Simulation summary

Q: What does WC give for CdSe<sub>2</sub>Zn (Pmn2<sub>1</sub>, orthorhombic) (remark: doubtful: it includes the strain energy of another functional's geometry)?
A: The alloy formation enthalpy from the P42/mnm parent compounds ZnSe and CdSe is 18.40 meV atom⁻¹.